Computed values

Formula	Symmetry	System	Functional	E_surf [J/m^2]
monoclinic SrAu2Sb2	P21/m, #11	(111) face	r²SCAN+rVV10	0.64